First-principles data

[r2SCAN ΔSCF] amorphous In-Ga-O with In:Ga = 2:1, O atom (neighbours Ga at 2.07 Å (which has 5 O), In at 2.15 Å (6 O), In at 2.23 Å (5 O), In at 2.30 Å (6 O)), pristine, quenched model 5 (remark: not checked against measurements; a learned potential made the glass): O 1s core-level shift (CLS) from the mean O binding energy in the pristine film = 0.19 eV
[HSE06 ΔSCF on r2SCAN geometries] zircon-type hafnium silicate, pair made of substitutional lanthanum on the hafnium site and substitutional phosphorus on the silicon site, charge 0, atom: O with 1 P at 1.53 Å, 1 Hf at 2.24 Å and 1 La at 2.51 Å, 1.5 Å from the defect (remark: such values missed their lab check): O 1s core-level shift relative to the perfect crystal = 0.88 eV
[LAK ΔSCF on r2SCAN geometries] amorphous In-Zn-O with In:Zn = 2:1, O atom (neighbours In at 2.13 Å (which has 6 O), In at 2.17 Å (6 O), In at 2.17 Å (5 O); 2.62 Å from the defect) at an O vacancy holding two H (charge 0; as two H on metals; the missing O was bonded to 2 In and 2 Zn; nearest metals Zn at 2.1 Å, In at 2.3 Å, In at 2.5 Å, In at 3.0 Å and Zn at 3.3 Å) (remark: not checked against measurements; a learned potential made the glass; includes a lasting rearrangement of the glass): O 1s core-level shift (CLS) from the mean O binding energy in the pristine film = -0.86 eV
[HSE06 ΔSCF on r2SCAN geometries] amorphous In-Zn oxide (In:Zn = 1:5), O atom (neighbours Zn at 2.07 Å (which has 4 O), In at 2.11 Å (4 O), In at 2.12 Å (4 O), Zn at 2.23 Å (4 O); 2.32 Å from the defect) at an O vacancy (charge +2; the missing O was bonded to 3 In and 1 Zn; nearest metals In at 2.3 Å, In at 2.4 Å, In at 2.7 Å, Zn at 2.8 Å and Zn at 3.2 Å) (remark: not checked against measurements; a learned potential made the glass; without the cell's charged background, about 0.2 eV higher per unit of positive charge): O 1s core-level shift (CLS) from the mean O binding energy in the pristine film = 0.72 eV
[r2SCAN ΔSCF on HSE06 geometries] amorphous HfO2/amorphous In3GaZn2O8 heterostructure, added O atom (bonded to 1 O at 1.47 Å, 2 Zn at 2.06 to 2.13 Å and 1 Hf at 2.17 Å; 0.4 Å into the amorphous In3GaZn2O8 from the interface) at interstitial O (charge 0; 0.4 Å into the amorphous In3GaZn2O8 from the interface) in a stack (remark: atoms' shifts narrowly missed their lab check; one small model of the interface): O 1s BE shift (reference: mean peak position inside the amorphous In3GaZn2O8, defect absent) = 1.83 eV
[r2SCAN ΔSCF] amorphous multicomponent oxide with In, Ga and Zn cations in a mole ratio of 1:4:1, O atom (neighbours Ga at 1.77 Å (which has 4 O), Zn at 1.89 Å (3 O), Zn at 1.97 Å (4 O); 2.94 Å from the defect) at an O vacancy (charge +2; the missing O was bonded to 3 Ga; nearest metals Ga at 2.3 Å, Ga at 2.3 Å, Ga at 2.9 Å, Zn at 3.0 Å and Ga at 3.0 Å) (remark: not checked against measurements; a learned potential made the glass; includes a lasting rearrangement of the glass; without the cell's charged background, about 0.2 eV higher per unit of positive charge): O 1s core-level shift (CLS) from the mean O binding energy in the pristine film = 0.23 eV
[LAK ΔSCF on r2SCAN geometries] amorphous In-Ga-O with In:Ga = 1:2, O atom (neighbours Ga at 1.88 Å (which has 4 O), Ga at 1.93 Å (4 O), In at 2.15 Å (5 O); 2.35 Å from the defect) at interstitial H (charge -1; as H on metal; nearest metals Ga at 1.6 Å, Ga at 1.8 Å, Ga at 2.9 Å, Ga at 3.1 Å and In at 3.2 Å) (remark: not checked against measurements; a learned potential made the glass; usually not the lowest form at this charge; includes a lasting rearrangement of the glass; without the cell's charged background, about 0.2 eV higher per unit of positive charge): O 1s core-level shift (CLS) from the mean O binding energy in the pristine film = -0.32 eV
[HSE06 ΔSCF on r2SCAN geometries] amorphous multicomponent oxide with In, Ga and Zn cations in a mole ratio of 1:2:1, O atom (neighbours Ga at 1.85 Å (which has 4 O), Ga at 2.08 Å (5 O), In at 2.12 Å (5 O); 2.16 Å from the defect) at an O vacancy (charge +2; the missing O was bonded to 1 In and 3 Ga; nearest metals In at 2.0 Å, Ga at 2.3 Å, Ga at 2.3 Å, Ga at 2.6 Å and Ga at 3.4 Å) (remark: not checked against measurements; a learned potential made the glass; includes a lasting rearrangement of the glass; without the cell's charged background, about 0.2 eV higher per unit of positive charge): O 1s core-level shift (CLS) from the mean O binding energy in the pristine film = 0.48 eV
[LAK ΔSCF on r2SCAN geometries] amorphous In-Ga-Zn oxide (In:Ga:Zn = 2:3:1), O atom (neighbours Zn at 1.96 Å (which has 4 O), In at 2.06 Å (5 O), In at 2.10 Å (5 O); 2.63 Å from the defect) at an O vacancy (charge 0; the missing O was bonded to 2 Ga and 1 Zn; nearest metals Ga at 1.5 Å, Zn at 1.8 Å, In at 2.5 Å, Ga at 3.0 Å and Zn at 3.2 Å) (remark: not checked against measurements; a learned potential made the glass): O 1s core-level shift (CLS) from the mean O binding energy in the pristine film = -1.05 eV
[r2SCAN ΔSCF on HSE06 geometries] SiO2 film on the Si(111) substrate, O atom (bonded to 2 Si at 1.62 to 1.66 Å with an angle of 135°; 3.5 Å from the defect's centre; 0.5 Å into the amorphous SiO2 from the interface) at a Si dangling bond (backed by three Si, a centre of the Pb family) (charge -1; 0.7 Å into the Si from the interface) in a stack (remark: atoms' shifts narrowly missed their lab check; one small model of the interface): O 1s BE shift (reference: mean peak position inside the amorphous SiO2, defect absent) = -1.55 eV
[HSE06 ΔSCF on r2SCAN geometries] hexagonal lanthana, pair made of substitutional germanium on the lanthanum site and substitutional germanium on the lanthanum site, charge 0, atom: O with 2 Ge at 1.82 to 2.07 Å and 2 La at 2.63 Å, 1.8 Å from the defect (remark: such values missed their lab check): O 1s XPS chemical shift vs. the equivalent site in the defect-free crystal = 1.32 eV, O 1s core-level binding energy shift relative to the average over O sites in the perfect crystal = 1.45 eV